Computed values

Crystal  Symmetry  Case  Theory  Result
(100) tetragonal ScFeSi surface  I4/mmm  3.8 Å thin film  HSE06  mean density of states in a window of roughly ±0.2 eV centred on EF 0.389 states/eV per atom; spin polarization near the Fermi level -30.85 %; maximum local spin moment 3.007 μ_B
Hg2GeSiP4  I-4  -  LDA  C33 119.6 GPa; C44 58.06 GPa; maximum zone-centre vibrational frequency of the computational cell 471.7 cm⁻¹; Hill-averaged Poisson ratio 0.289; longitudinal acoustic velocity (polycrystalline average) 4.882 km/s; speed of sound (shear waves, polycrystal) 2.660 km/s
MnSb2O6  P-31m  Bi substituting for Sb, 8.33% Bi  r2SCAN+rVV10  net spin magnetic moment per cell 30 μ_B; maximum local spin moment 4.438 μ_B
LiEuO2  Pnma  -  HSE06  maximum local spin moment 5.943 μ_B
(311) γ′-Ni3Al surface  Pm-3m  4.2 Å thin film  PBEsol  vacuum work function 4.75 eV
orthorhombic Ta2O5  Cmmm  Na-for-Ta substitution (Na_Ta), 1 in every 8 substituted  r2SCAN  cell parameter a 3.875 Å; length of lattice vector b 13.13 Å; c-axis lattice parameter 3.865 Å; average bond length at the dopant site (6 nearest neighbors) 2.304 Å; lattice volume change on a per-atom basis 1.448 %
(110) orthorhombic WNi2 surface  Immm  10.6 Å thin film  PBEsol  calculated electronic band gap 0.00 eV
monoclinic GeSi5  P2  neutral vacancy on the Si sublattice (V_Si) (site 5 of 5), 48-atom host supercell, Ge-rich regime  PET-OMat-S (machine-learned potential)  formation energy 3.44 eV
cubic ZrNbW4  F-43m  neutral vacancy on the W sublattice (V_W), simulation box of 24 atoms  PBEsol  mean density of states in a window of roughly ±0.4 eV centred on EF 0.665 states/eV per atom
orthorhombic Sr2Rh5Zn5  Pmmm  neutral Ar interstitial (Ar_i), simulation box of 24 atoms  HSE06  mean density of states in a window of roughly ±0.4 eV centred on EF 0.343 states/eV per atom
trigonal Cd2Zn6S5Te3  P3m1  Cu-for-Zn substitution (Cu_Zn) (site 5 of 6), 1 in every 18 substituted  r2SCAN  cell parameter a 4.050 Å; c-axis lattice parameter 27.08 Å; average bond length at the dopant site (4 nearest neighbors) 2.454 Å; lattice volume change on a per-atom basis -0.824 %
Zr3Fe2Rh  P4/mmm  (101) surface, 12.0 Å film  r2SCAN  magnetic moment 0.37 Bohr magnetons per atom